SrMgZnBi2 (space group P3m1, No. 156) by HSE06+D3 → E_form -0.58 eV per atom
chalcopyrite ZnSiAs2 (space group I-42d, No. 122) by DFT-PBEsol → E_form -0.17 eV per atom; vs expt.: formation enthalpy -92.9 kJ/mol, or -0.241 eV/atom
KAu2As (space group I4_1/amd, No. 141) by HSEsol → E_form -0.27 eV per atom
NbZn3Ga3 (space group R-3m) by DFT (r2SCAN) → E_form -0.20 eV per atom
ordered Hf0.5Zr0.5Ni (space group Amm2, No. 38) by DFT (r2SCAN) → E_form -0.48 eV per atom
Li4Cr2TcO7 (space group P1, No. 1) by r2SCAN+rVV10 → E_form -2.19 eV per atom
CsLaFe2O5 (space group P2_1/c, No. 14) by r2SCAN+U → E_form -2.27 eV per atom
K2AgFeF6 (space group Fm-3m, No. 225) by r2SCAN+U → E_form -2.56 eV per atom
Ni2TlP2 (space group I4/mmm, No. 139) by r2SCAN+rVV10 → E_form -0.27 eV per atom
I (space group Immm) by DFT-PBE → E_form 0.07 eV per atom
matlockite-type SrBrF by DFT (r2SCAN) → E_form -3.39 eV per atom
W3FeB3 (space group Cmcm), no spin by DFT (r2SCAN) → E_form -0.35 eV per atom
Ti3O (space group P-31c, No. 163) by DFT-PBE → E_form -1.40 eV per atom
Rh2ZnAl (space group P4/mmm, No. 123) by DFT (r2SCAN) → E_form -0.86 eV per atom
Pb3NbS6 (space group P-31c, No. 163) by DFT (r2SCAN) → E_form -0.66 eV per atom
Mn2VF6 (space group P42/mnm) by r2SCAN+U+rVV10 → E_form -2.96 eV per atom
KMnO2 (space group Pmma, No. 51) by r2SCAN+U+rVV10 → E_form -1.96 eV per atom
CuHg2GaTe4 (space group I-42m, No. 121) by r2SCAN+rVV10 → E_form -0.23 eV per atom
Al2Si3O8(OH)2·H2O (space group P1) by r2SCAN+D4 → E_form -2.51 eV per atom
Ti3Nb2BSb3 (space group P6_3/mcm, No. 193) by DFT (r2SCAN) → E_form -0.49 eV per atom
double perovskite Ba2AgIO6 by DFT (r2SCAN) → E_form -1.65 eV per atom
V2WO6 (space group P-31m) by DFT (r2SCAN) → E_form -2.52 eV per atom
MgAuGa2 (space group P6_3/mmc, No. 194) by DFT (r2SCAN) → E_form -0.19 eV per atom
LuYPt2In (space group P42/mnm) by DFT (r2SCAN) → E_form -1.18 eV per atom
CsCuZrTe3 (space group Cmcm) by r2SCAN+rVV10 → E_form -0.98 eV per atom
TiFe4P2 (space group P4_2/mnm, No. 136) by DFT (r2SCAN) → E_form -0.48 eV per atom
CsRhF6 (space group R-3, No. 148) by DFT (r2SCAN) → E_form -2.09 eV per atom
Cs2TiO2S (space group Cmcm, No. 63) by r2SCANh → E_form -2.36 eV per atom
RbMnH3 (space group P6_3/mmc, No. 194) by r2SCAN+rVV10 → E_form -0.18 eV per atom
ZnTc2S4 (space group I-4m2, No. 119) by DFT (r2SCAN) → E_form -0.61 eV per atom
LaPd3O6 (space group C2/m, No. 12) by DFT (r2SCAN) → E_form -1.17 eV per atom
Nb2AlC (space group R-3m, No. 166) by r2SCAN+rVV10 → E_form -0.49 eV per atom